Simulation summary

With DFT (r2SCAN), we obtain for IrAuZn2 [Cmmm] an absolute value of the nuclear quadrupole coupling constant of gold of 334 MHz and a highest NQR transition frequency for Au of 169 MHz.
Calculations on CaIrAl4 [Pmma] with DFT (r2SCAN) yield an absolute value of the nuclear quadrupole coupling constant of iridium of 133 MHz and a highest NQR transition frequency for Ir of 69.9 MHz.
Calculations on Rb2K3AuP2 [P6_3/mmc] with r²SCAN+rVV10 yield an absolute value of the nuclear quadrupole coupling constant of gold of 834 MHz and a highest NQR transition frequency for Au of 417 MHz.
With DFT (r2SCAN), we obtain for Pd2PtAgAu4 [P4/mmm] an absolute value of the nuclear quadrupole coupling constant of gold of 54.4 MHz and a highest NQR transition frequency for Au of 30.3 MHz.
With DFT (r2SCAN), we obtain for MgHfPt6 [P4/mmm] an absolute value of the nuclear quadrupole coupling constant of hafnium of 174 MHz and a highest NQR transition frequency for Hf of 37.3 MHz.
With DFT (r2SCAN), we obtain for La3IrSn3Ge2 [P-62m] an absolute value of the nuclear quadrupole coupling constant of iridium of 117 MHz and a highest NQR transition frequency for Ir of 58.3 MHz.
Calculations on NbAuZnAl [Pmmm] with DFT (r2SCAN) yield an absolute value of the nuclear quadrupole coupling constant of gold of 391 MHz and a highest NQR transition frequency for Au of 196 MHz.
With DFT (r2SCAN), we obtain for RuIr2Ga4 [I4/mmm] an absolute value of the nuclear quadrupole coupling constant of iridium of 135 MHz and a highest NQR transition frequency for Ir of 68.5 MHz.
Calculations on Pd5Cu2Au [Immm] with DFT (r2SCAN) yield an absolute value of the nuclear quadrupole coupling constant of gold of 105 MHz and a highest NQR transition frequency for Au of 57.2 MHz.
With DFT (r2SCAN), we obtain for MnIrP [Pnma] an absolute value of the nuclear quadrupole coupling constant of iridium of 166 MHz and a highest NQR transition frequency for Ir of 83.4 MHz.
With DFT (r2SCAN), we obtain for GdIr2B2 [Fddd] an absolute value of the nuclear quadrupole coupling constant of iridium of 462 MHz and a highest NQR transition frequency for Ir of 232 MHz.
Calculations on EuIrIn4 [Pmma] with DFT (r2SCAN) yield an absolute value of the nuclear quadrupole coupling constant of iridium of 17.5 MHz and a highest NQR transition frequency for Ir of 9.04 MHz.
Calculations on Sr2Pt3AuBi4 [P-4m2] with r²SCAN+rVV10 yield an absolute value of the nuclear quadrupole coupling constant of gold of 71.6 MHz and a highest NQR transition frequency for Au of 35.8 MHz.
With DFT (r2SCAN), we obtain for La4NiAu [P2_1/m] an absolute value of the nuclear quadrupole coupling constant of gold of 326 MHz and a highest NQR transition frequency for Au of 172 MHz.
Calculations on Ca2IrZn3Ge4 [P-4m2] with DFT (r2SCAN) yield an absolute value of the nuclear quadrupole coupling constant of iridium of 198 MHz and a highest NQR transition frequency for Ir of 99.1 MHz.
Calculations on NaHgGaBr4 [C2/m] with r²SCAN+rVV10 yield an absolute value of the nuclear quadrupole coupling constant of mercury of 21.8 MHz and a highest NQR transition frequency for Hg of 11.0 MHz.
With DFT (r2SCAN), we obtain for CaIrPtGe2 [I-4m2] an absolute value of the nuclear quadrupole coupling constant of iridium of 174 MHz, a highest NQR transition frequency for Ir of 86.8 MHz, an electric field gradient V_zz at Pt of -1.75 ×10²¹ V/m² and an EFG asymmetry (Pt) of 0.00.
Calculations on CaAu4Ga2 [I4/mmm] with DFT (r2SCAN) yield an absolute value of the nuclear quadrupole coupling constant of gold of 138 MHz, a highest NQR transition frequency for Au of 77.0 MHz and an EFG asymmetry (Ga) of 0.00.
Calculations on SrAu2Al2 [I4/mmm] with DFT (r2SCAN) yield an absolute value of the nuclear quadrupole coupling constant of gold of 12.1 MHz and a highest NQR transition frequency for Au of 6.06 MHz.
Calculations on NiAuAs2 [P-3m1] with DFT (r2SCAN) yield an absolute value of the nuclear quadrupole coupling constant of gold of 224 MHz and a highest NQR transition frequency for Au of 112 MHz.
With DFT (r2SCAN), we obtain for EuOsRhSi2 [I-4m2] an absolute value of the nuclear quadrupole coupling constant of osmium of 197 MHz and a highest NQR transition frequency for Os of 98.5 MHz.
With DFT (r2SCAN), we obtain for Ba2AuZn3Sn4 [P-4m2] an absolute value of the nuclear quadrupole coupling constant of gold of 101 MHz and a highest NQR transition frequency for Au of 50.7 MHz.
Calculations on NaCeAu2P2 [P-3m1] with DFT (r2SCAN) yield an absolute value of the nuclear quadrupole coupling constant of gold of 675 MHz and a highest NQR transition frequency for Au of 337 MHz.
Calculations on SrHgBe2F8 [C2/m] with DFT (r2SCAN) yield an absolute value of the nuclear quadrupole coupling constant of mercury of 189 MHz and a highest NQR transition frequency for Hg of 101 MHz.